First-principles data

r2SCAN+rVV10 predicts that As2BCsK2 [C2/c] has an effective mass of electrons of 0.49 m_e. r2SCAN gives FrAu [Pm-3m] an effective mass of electrons of 0.22 m_e. r2SCAN predicts that Na3PuS6V2 [C2/m] has an effective mass of electrons of 15.00 m_e. r2SCAN+U+rVV10 gives CsBa2VCl8 [P2/m] an effective mass of electrons of 7.70 m_e. r2SCAN+rVV10 gives C3H8N2O [P2_1/c] an effective mass of electrons of 1.90 m_e. r2SCAN gives NaO8PuS2 [I-4] an effective mass of electrons of 38.00 m_e. r2SCAN+U predicts that Co2Fe3Mo5O30Sr10 [P-1] has an effective mass of electrons of 5.20 m_e. r2SCAN+U gives Ba2V3O9 [P21] an effective mass of electrons of 4.20 m_e. r2SCAN+rVV10 predicts that Cl12La7Ru [R-3] has an effective mass of electrons of 7.30 m_e. r2SCAN predicts that O14P4Rb2Zn3 [P2_1] has an effective mass of electrons of 0.52 m_e. r2SCAN+rVV10 predicts that K3Au3Bi2 [R-3m] has an effective mass of electrons of 0.19 m_e. r2SCAN+rVV10 gives C14H12ClNO3S [P-1] an effective mass of electrons of 7.70 m_e.